{"compound": "trigonal AlCu2InO4", "space_group": "P-3m1", "system": "under biaxial strain of -2.4% in the (0001) plane", "method": "HSE06", "computed VBM–CBM gap [eV]": 2.09}